Computed values

Sr2CdO2Br2 in C2/m by r²SCAN-L => formation energy -2.27 eV/atom